DFT results

Calculations on a sodium vacancy in natrotantite (Na2Ta4O11) (in the growth that favours it most) with r2SCAN with HSE06 band edges (remark: further charges may be stable) yield a formation energy with Fermi level in mid gap of 0.31 eV.
With r2SCAN with HSE06 band edges, we obtain for an oxygen vacancy in zirconium titanium oxide Zr5Ti7O24 in Pc (site 2a at 0.06 0.34 0.33, in the growth that favours it most) (remark: further charges may be stable) a formation energy with Fermi level in mid gap of -0.82 eV.
Calculations on an oxygen vacancy in strontium niobium oxide SrNb2O4 in Pbcm (site 4d at 0.49 0.65 0.25, in the growth that favours it most) with r2SCAN with HSE06 band edges yield a formation energy with Fermi level in mid gap of 1.12 eV.
Calculations on La on Sr's site in Ba3SrZn2W2O12 in R3m (in the growth that favours it most) with r2SCAN with HSE06 band edges (remark: further charges may be stable) yield a formation energy with Fermi level in mid gap of -0.71 eV.
With r2SCAN+rVV10 with HSE06 band edges, we obtain for interstitial thallium in thallium hafnium selenide Tl2HfSe3 in P21/m (in the growth that favours it most) (remark: further charges may be stable) a formation energy with Fermi level in mid gap of 1.40 eV.
Calculations on aluminum substituting for germanium in chalcopyrite CdGeAs2 (in the growth that favours it most) with r2SCAN+rVV10 with HSE06 band edges yield a formation energy with Fermi level in mid gap of 0.28 eV.
Calculations on a sulfur-on-tin antisite in zirconium tin sulfide ZrSnS3 in Pnma (in the growth that favours it most) with r2SCAN+rVV10 with HSE06 band edges (remark: further charges may be stable) yield a formation energy with Fermi level in mid gap of 2.11 eV.
With r2SCAN with HSE06 band edges, we obtain for lanthanum substituting for calcium in calcium titanium oxide CaTi2O5 in Pbam (in the growth that favours it most) (remark: further charges may be stable; Its formation energy is below zero at every Fermi level, so either the crystal takes up this defect in bulk, or a competing phase that would limit it isn't listed) a formation energy with Fermi level in mid gap of -1.93 eV.